First-principles data

When a Zn atom (bonded to 4 O; 3.76 Å from the defect) at an O vacancy holding two H (charge +2; as one H on metal and a hydroxyl; the missing O was bonded to 1 In, 1 Ga and 2 Zn; nearest metals Ga at 1.9 Å, Zn at 2.1 Å, Zn at 2.5 Å, In at 2.6 Å and Ga at 3.5 Å) in a-InGaZnO4 model prepared by cooling at 3 K/ps is calculated with LAK on r2SCAN geometries (remark: such values missed their lab check; a learned potential made the glass; includes a lasting rearrangement of the glass), the C_Q(⁶⁷Zn) is 28.6 MHz.